Simulation summary

monoclinic InGaZnO$_4$ (indium gallium zinc oxide) [#10], complex formed by a tungsten-for-indium substitution and zinc on the gallium site (WIn–ZnGa), Ga and Zn ordered in rows, charge 0, spin 1, on the In site with 6 O at a mean 2.19 Å, about Cs symmetry, nucleus: Ga with 5 O at 1.86 to 2.16 Å, 3.6 Å from the atom with the most spin by HSE06 (remark: sensitive to the k-mesh) => e²qQ/h for ⁶⁹Ga 15.1 MHz, quadrupole asymmetry parameter 0.03, Voronoi spin population of the atom 0.001 electrons, l = 0 projected spin population in the atom's PAW sphere 0.001 electrons, net p-electron spin within the atom's projector augmented-wave sphere 0.001 electrons
HfZrO$_4$ (hafnium zirconate) [#7], complex formed by a gallium-for-hafnium substitution and a nitrogen-for-oxygen substitution (GaHf–NO), polar orthorhombic phase, Hf and Zr in alternate (001) planes, charge +3, spin 1/2, on the O site with 1 Hf and 2 Zr at a mean 2.11 Å, about C1 symmetry, nucleus: Ga with 4 O at 1.84 to 1.97 Å and 1 N at 1.93 Å, part of the defect, 1.93 Å from the atom with the most spin by PBEsol on HSE06 geometries => e²qQ/h for ⁶⁹Ga -31.3 MHz, Voronoi spin population of the atom 0.026 electrons
beta-Ga2O3 [C2/m], Rh on Ga's site, charge +1, spin 1/2, on the Ga site with 6 O at a mean 2.00 Å, about Cs symmetry, nucleus: Ga with 6 O at 1.92 to 2.10 Å, 3.08 Å from the atom with the most spin, mean of 2 alike by r2SCAN on HSE06 geometries => e²qQ/h for ⁶⁹Ga 12.1 MHz, Voronoi spin population of the atom -0.001 electrons
theta-aluminum(III) oxide, complex formed by a gallium-for-aluminum substitution and a nitrogen-for-oxygen substitution (GaAl–NO), charge 0, spin 1/2, on the Al site with 4 O at a mean 1.77 Å and the O site with 3 Al at a mean 1.79 Å, about C1 symmetry, nucleus: Ga with 3 O at 1.82 to 1.86 Å and 1 N at 1.85 Å, part of the defect, 1.85 Å from the atom with the most spin by HSE06 => e²qQ/h for ⁶⁹Ga 21.2 MHz, quadrupole asymmetry parameter 0.82, Voronoi spin population of the atom 0.001 electrons, l = 0 projected spin population in the atom's PAW sphere -0.007 electrons, net p-electron spin within the atom's projector augmented-wave sphere -0.009 electrons, d-projected spin magnetization within the atom's PAW sphere 0.011 electrons
wurtzite GaN [P63mc], Au on Ga's site, charge +1, spin 3/2, about C3v symmetry, nucleus: Ga with 4 N at 1.94 to 1.96 Å, 3.23 Å from the atom with the most spin, mean of 3 alike by DD-PBE0 on HSE06 geometries => e²qQ/h for ⁶⁹Ga 11.4 MHz, Voronoi spin population of the atom 0.003 electrons
bixbyite In2O3 [Ia-3], Ga on In's site next to N on O's site, charge +3, spin 1, on the In site with 6 O at a mean 2.19 Å, about C1 symmetry, nucleus: Ga with 4 O at 1.89 to 1.97 Å and 1 N at 2.06 Å, part of the defect, 2.06 Å from the atom with the most spin by DD-PBE0 on HSE06 geometries (remark: the ground state is unsure) => e²qQ/h for ⁶⁹Ga 50.7 MHz, Voronoi spin population of the atom 0.044 electrons
4H-carborundum [#186], complex formed by a gallium-for-silicon substitution and a scandium-for-silicon substitution (GaSi–ScSi), 4H polytype, charge -1, spin 1/2, on the hexagonal site of Si and the quasi-cubic site of Si, about Cs symmetry, nucleus: Ga with 4 C at 1.98 to 2.00 Å, part of the defect, 2.0 Å from the atom with the most spin by DD-PBE0 on HSE06 geometries => e²qQ/h for ⁶⁹Ga 15.9 MHz, Voronoi spin population of the atom 0.004 electrons